{"formula": "amorphous oxide of Ga and Zn in the atomic ratio 2:1", "case": "Ga atom (with a share of the trapped electrons; neighbours O at 1.85, 1.93 and 2.05 Å; nearest metal Zn at 2.54 Å; 1.77 Å from the defect) at an O vacancy holding one H (charge -1; as H on metal; the missing O was bonded to 2 Ga and 2 Zn; nearest metals Ga at 1.8 Å, Zn at 2.1 Å, Zn at 2.1 Å, Ga at 2.4 Å and Ga at 3.3 Å)", "xc": "r²SCAN", "remark": "not checked against measurements; a learned potential made the glass; metals trap two of the electrons; includes a lasting rearrangement of the glass; without the cell's charged background, about 0.2 eV higher per unit of positive charge; with the core hole its sign may differ", "initial-state Ga 1s binding-energy shift (relative to its element's mean in the defect-free film) [eV]": -0.17, "initial-state Ga 1s binding-energy shift (relative to the same atom without the defect) [eV]": -0.19}
{"formula": "Si(111) slab with every first-layer Si singly terminated by H", "case": "Ta atom (bonded to 5 F and H) of intact adsorbed TaF5, at a coverage of 0.87/nm²", "xc": "HSE06 ΔSCF on r²SCAN+rVV10 geometries", "remark": "not checked against measurements; less sure, as electrons probably drifted into a level that the hole pulls down; less sure for a transition metal in a compound", "core-level Ta 4f7/2 binding-energy shift (relative to Ta bonded to 5 F in gaseous TaF5) [eV]": -2.64}
{"formula": "ordered Hf0.5Zr0.5O2", "sg": "Pc, No. 7", "case": "hydrogen–tungsten defect pair (H_i–W_Hf), μ_tot(q = +2) = 1 μB, μ_tot(q = +1) = 2 μB, q = +1 in a metastable atomic configuration", "xc": "HSE06", "remark": "the pair isn't bound at some charges; such barriers missed their lab check, and real ones can be far lower", "classical capture barrier from the configuration-coordinate curves (electron capture at charge +2) [eV]": 0.56, "Marcus capture barrier (electron capture at charge +2) [eV]": 0.51}
{"formula": "vacant O site near the interface of orthorhombic-phase HfO2(100) on amorphous Al2O3", "case": "at a depth of 4.6 Å inside the orthorhombic HfO2, measured from interface 2, with 3 Hf nearest neighbours", "xc": "HSE06", "remark": "one site in one model; a metastable level; this method missed its lab check", "transition level above valence band of amorphous Al2O3 (-1/-2) [eV]": 4.60, "transition level below conduction band of amorphous Al2O3 (-1/-2) [eV]": 0.84}
{"formula": "3-layer stack of α-In2Se3-type In2S3 (fourfold side down) in AbBcA BcCaB CaAbC stacking", "case": "sites labeled bottom to top, uppercase for anions and lowercase for cations", "xc": "rev-vdW-DF2", "remark": "not checked against measurements", "lattice constant (fixed at the lone layer's) [Å]": 3.891}
{"formula": "the first transition state in the aqueous oxidation of the Si-C bond of Si(OSiH3)(OH)2-CH3 (a cluster model of a low-k organosilicate) by H2O2 with F⁻", "case": "3 further explicit waters, etchant at 1 mol/L, its parts already together, multistep oxidation; at this point: Si-O forms and H transfer", "xc": "ωB97M-V/SMD//B3LYP-D4", "Si-C Wiberg bond order (bond to the leaving group)": 0.78, "intrinsic atomic orbital charge on the central Si [e]": 1.77, "intrinsic atomic orbital charge on the leaving C [e]": -0.92, "Si-O Wiberg bond order (forming bond)": 0.31}
{"formula": "an extra V atom in amorphous Ta50C25N25", "case": "relaxed from the largest voids, mean over sites", "xc": "r²SCAN", "remark": "a learned potential made the glass", "Bader charge of V (at rest) [e]": 1.05, "Bader volume of V (at rest) [Å³]": 9.8, "magnetic moment of V (at rest) [μB]": 0.3, "distance from V to its nearest atom (at rest) [Å]": 2.03}
{"formula": "adsorbed F monomer on ML 1T-PtS2", "xc": "r²SCAN+rVV10", "distance to the nearest S atom (at the easiest hop's saddle) [Å]": 2.22, "height above the clean surface's outermost atom (at the easiest hop's saddle) [Å]": 1.29, "Bader charge (at the easiest hop's saddle) [e]": -0.52, "magnitude of its Hirshfeld spin moment (at the easiest hop's saddle) [μB]": 0.28}
{"formula": "bare bixbyite Y2O3(111)", "case": "top Y atom (originally bonded to 5 O) carrying 3 CF3COO (the surface has 3 H on its O atoms), 1.94 nm² cell", "xc": "r²SCAN+rVV10", "remark": "a state may be metastable", "Bader charge of the Y atom [e]": 2.25, "total Bader charge of the ligands [e]": -2.64, "outward displacement of the Y atom [Å]": 0.15, "length of the Y atom's shortest bond to the surface [Å]": 2.19, "number of the Y atom's remaining bonds to the surface": 4}
{"formula": "reaction Hf(NH)I2* + H* → Hf(NH)I* + HI* on the Hf/N-terminated HfN(100) surface", "xc": "harmonic transition-state theory on optB88-vdW//rev-vdW-DF2", "remark": "the same calculation in rev-vdW-DF2 missed its lab check on barriers; a lower minimum lies just before the saddle; the saddle is mainly another motion than the bond's breaking; a reactant or product has no intact minimum", "log10 of the forward rate constant in s⁻¹ (200 °C, per site at unit coverages)": -18.1, "log10 of the forward rate constant in s⁻¹ (300 °C, per site at unit coverages)": -12.5, "log10 of the forward rate constant in s⁻¹ (400 °C, per site at unit coverages)": -8.5}
{"formula": "O diffusing outward at the Ru(10-11) surface", "case": "3 O adatoms per cell (4.5 nm⁻²), the most weakly bound one resurfacing from its preferred site at most 2.15 Å deep to its preferred surface site while the rest remain adsorbed", "xc": "BEEF-vdW on rescaled rev-vdW-DF2 geometries", "remark": "not checked against measurements", "overall barrier (without zero-point energy) [eV]": 0.29}
{"formula": "MnCl2(10-14)", "case": "reaction Mn* + 2 Cl* + 2 NMe3(g) → Mn vacancy + MnCl2(NMe3)2(g) at a top Mn atom (originally bonded to 5 Cl), 1.58 nm² cell", "xc": "r²SCAN+rVV10", "remark": "not checked against measurements", "overall reaction energy per atom removed [eV]": 0.48}
{"formula": "restructured amorphous Al2O3 surface bearing OH groups following uptake of 0.9 HCl per nm²", "case": "1.11 nm^2 surface supercell", "xc": "r²SCAN+rVV10", "remark": "a rebuilt layer, which a real surface needn't reach; from a provisional projection; one patch of a glass that a learned potential made", "mean ICOHP of the intact back bonds to Al before the modification (surface O bonded to 1 H of the added atoms) [eV]": -4.74}
{"formula": "B-Ta2O5", "sg": "C2/c", "case": "B on O's site, on the 8f site with 2 Ta neighbours at a mean 1.92 Å", "xc": "r²SCAN with HSE06 band edges", "zero phonon line (hole capture at charge 0) [eV]": 3.97, "relaxation energy (hole capture at charge 0) [eV]": 0.67, "mean phonon energy (hole capture at charge 0) [meV]": 70, "lower bound on the Huang Rhys factor (hole capture at charge 0)": 9.6, "classical barrier to nonradiative capture (hole capture at charge 0) [eV]": 4.08, "emission width at 300 K (hole capture at charge 0) [eV]": 0.54}
{"formula": "amorphous oxide of In and Zn in the atomic ratio 2:1", "case": "In atom (bonded to 5 O; to 6 O without the defect; 2.57 Å from the defect) at an O vacancy holding two H (charge +2; as one H on metal and a hydroxyl; the missing O was bonded to 3 In and 1 Zn; nearest metals In at 2.1 Å, In at 2.1 Å, In at 2.6 Å, Zn at 2.9 Å and In at 3.2 Å)", "xc": "r²SCAN", "remark": "not checked against measurements; a learned potential made the glass; without the cell's charged background, about 0.2 eV higher per unit of positive charge; with the core hole its sign may differ", "initial-state In 1s binding-energy shift (relative to its element's mean in the defect-free film) [eV]": 0.24, "initial-state In 1s binding-energy shift (relative to the same atom without the defect) [eV]": 0.41}
{"formula": "Si_2O≡Si dangling bond near the Si(001)/HfSiO4 interface", "case": "0.7 Å into the Si from interface 1, the upper (001) face of Si against HfSiO4, total charge -1, reaction: Si-H + H in a bond of the channel → bare Si + H2", "xc": "HSE06", "remark": "one path at one site in one model; the bonds that change differ from those named; this method missed its lab check", "reverse barrier [eV]": 0.20}
{"formula": "polar orthorhombic (Pca21) Hf0.75Zr0.25O2 with Ba on 3.12% of the cation sites and compensating vacancies on 1.56% of the O sites", "case": "stress-free, one quasi-random Hf23Zr8BaO63 cell, uniform polarization reversal with oxygen crossing the cation planes, through Pbcm", "xc": "r²SCAN", "remark": "the same calculation in r2SCAN+rVV10 missed its lab check; real films switch at far lower fields", "intrinsic coercive field from the path's steepest slope (forward) [MV/cm]": 18.7, "intrinsic coercive field from the path's steepest slope (backward) [MV/cm]": 17.7}
{"formula": "reaction Ir(C2H4)2(acac)* → Ir(C2H4)(acac)* + C2H4* on Ir(211) precovered with 7.7 O per nm²", "case": "1.82 nm² cell, acac: acetylacetonate", "xc": "harmonic transition-state theory on RPBE//rev-vdW-DF2", "remark": "DFT didn't follow the whole path; may be too fast, as any rise to the separated fragments isn't counted; the reactant is unbound in this method, so this means little", "log10 of the forward rate constant in s⁻¹ (200 °C)": 1.0, "log10 of the forward rate constant in s⁻¹ (300 °C)": 3.0, "log10 of the forward rate constant in s⁻¹ (400 °C)": 4.5}
{"formula": "IrSi", "sg": "Pnma", "case": "P trapped at a vacancy of Si, P next to 6 Ir and 2 Si", "xc": "r²SCAN+rVV10 on rescaled r²SCAN geometries", "remark": "not checked against measurements; the lowest interstitial has a host atom off its site, which may take a high barrier to reach; in the undisturbed crystal it would dissolve less, bind to vacancies more strongly and perhaps move faster", "binding energy of interstitial P to the vacancy (positive if they attract, without zero-point energy) [eV]": 5.33, "binding energy of interstitial P to the vacancy (positive if they attract, with zero-point energy from r2SCAN) [eV]": 5.33}
{"formula": "exchange reaction TiI4(g) + In(CH3)3(g) → Ti(CH3)I3(g) + In(CH3)2I(g)", "xc": "PBE0-D3(BJ)//ωB97X-D3(BJ)", "remark": "not checked against measurements; part of the path wasn't followed, so the barrier may be higher", "transition-state enthalpy at 298 K (relative to the separated reactants, singlet path) [kJ/mol]": 3.5}
{"formula": "Hf at the Σ17 (530)[001] STGB in bcc Mo", "case": "areal solute density 1/0.87 nm⁻²", "xc": "r²SCAN", "remark": "this method missed its lab check", "segregation energy from a substitutional site in bulk Mo (negative if bound) (most stable site) [eV]": -0.52}
{"formula": "SiH3CH3* → SiH2CH3* + H* reaction on tmm-precovered (2.1 tmm/nm²) RuSi(110) of CsCl type with Ru/Si termination", "case": "0.97 nm² cell, tmm: trimethylenemethane", "xc": "r²SCAN+rVV10//rev-vdW-DF2", "remark": "not checked against measurements; it may split as it lands", "reaction energy (each species adsorbed separately) [eV]": -0.16}
{"formula": "NbSi2", "sg": "P6222, No. 180", "case": "neutral vacant niobium site (Va_Nb), with pure niobium as the reservoir for the removed atom", "xc": "r²SCAN+rVV10 on rescaled r²SCAN geometries", "remark": "not checked against measurements", "formation energy [eV]": 4.06}
{"formula": "Ru(cyclo[CCHCHCHCHCH])* dissociation on Al/Ru-terminated RuAl(110) (yielding Ru* + cyclo[CCHCHCHCHCH]*)", "xc": "RPBE//rev-vdW-DF2", "remark": "an adsorbate's ring lies on the surface, and has nearly left its metal; the saddle has no imaginary mode on a rigid slab", "activation barrier from the adsorbed reactant [eV]": 1.53}
{"formula": "α-cristobalite SiO2(101) slab bearing 4.9 single silanols (≡Si-OH) per square nanometer of surface", "case": "band of the Si-O stretch of OH bonded to Si (mixed with the bend of OH bonded to Si; motion of the slab's own bonds; the lower in wavenumber of 2 such; 2 modes per cell) at the reacting site after the step O-Ru(C5H5)* + H2O + H2O → O-Ru(OH)* + CpH + H2O (earlier: RuCp2 binds at O-H and loses Cp as CpH), supercell cross-section 1.6 nm²", "xc": "r²SCAN+rVV10", "remark": "the product may have lower forms", "mean length of the stretching bonds [Å]": 1.635, "Cartesian force constant between the bond's two atoms (along the bond) [eV/Å²]": 25.4, "share of the named motion in the band [%]": 63}
{"formula": "S substituting for Se beside an empty Se site in the other Se sublayer of an unsupported 2H-WSe2 monolayer", "xc": "rev-vdW-DF2", "remark": "a lower bound, as the guest's own compounds aren't counted; not checked against measurements", "formation energy when neutral (W-rich, with S from α-S) [eV]": 0.62, "formation energy when neutral (Se-rich, with S from α-S) [eV]": 2.10}
{"formula": "gas-phase reaction Cd(NEt2)2 → Cd(NEt2) + NEt2", "xc": "a collision-limit estimate on CCSD(T)//PBE0-D3(BJ)", "remark": "not checked against measurements; a large T1 diagnostic; the program warned about an electronic state", "log10 of an upper bound on the high-pressure rate constant in s⁻¹ (200 °C)": -6.6, "log10 of an upper bound on the high-pressure rate constant in s⁻¹ (300 °C)": -2.0, "log10 of an upper bound on the high-pressure rate constant in s⁻¹ (400 °C)": 1.3}
{"formula": "monoclinic ZrO2", "sg": "P21/c, No. 14", "case": "oxygen–titanium defect pair (O_i–Ti_Zr), ground-state structure at each charge state q", "xc": "HSE06", "remark": "not checked against measurements", "change in formation energy at a hydrostatic volume change of -1.5% (charge 0) [meV]": 39, "change in formation energy at a hydrostatic volume change of +1.5% (charge 0) [meV]": -19, "change in formation energy at -2% biaxial strain in the (001) plane (charge 0) [meV]": -266, "change in formation energy at +2% biaxial strain in the (001) plane (charge 0) [meV]": 153, "change in formation energy at -1% strain under uniaxial stress along [100] (charge 0) [meV]": 20, "change in formation energy at +1% strain under uniaxial stress along [100] (charge 0) [meV]": -9}
{"formula": "AlAs", "sg": "F-43m", "case": "in uniaxial strain normal to (110), lateral lattice held", "xc": "r²SCAN", "strain energy (at 1.2% tensile strain) [meV/atom]": 1.5, "strain energy (at 3% tensile strain) [meV/atom]": 8.9, "strain energy (at 6% tensile strain) [meV/atom]": 33.9, "strain energy (at 9% tensile strain) [meV/atom]": 72.3, "strain energy (at 12% tensile strain) [meV/atom]": 121.6, "strain energy (at 15% tensile strain) [meV/atom]": 179.5}
{"formula": "added Co atom in a-TeO2", "case": "Fermi energy at midgap", "xc": "PBEsol on r²SCAN geometries", "remark": "not checked against measurements; a learned potential made the glass", "most stable charge state [e]": 2}
{"formula": "β-Si3N4(0001) functionalized with NH2 at 6.0/nm² and NH at 6.0/nm²", "case": "band of the Si-N stretch of NH2 bonded to Si (3 modes per cell) at the reacting site before the step N-H* + HfCp(NMe2)3 → N-Hf(C5H5)(NMe2)2* + HNMe2, supercell cross-section 1.5 nm²", "xc": "PBEsol", "remark": "not checked against measurements; rough, from few k-points", "infrared intensity (per cell, summed over both in-plane directions) [km/mol]": 320}
{"formula": "diffusion of the pair of substitutional S and a vacancy on Si sites along the coincidence interface of tetragonal WSi2(110) with Ta-terminated WC-type TaN(0001)", "case": "4:9 coincidence cell, rotation angle 0.2°, TaN strained by 3.1% and 2.3%", "xc": "r²SCAN", "remark": "this method missed its lab check; an idealized interface", "segregation energy from the same defect in bulk WSi2 (negative if bound) [eV]": -2.10}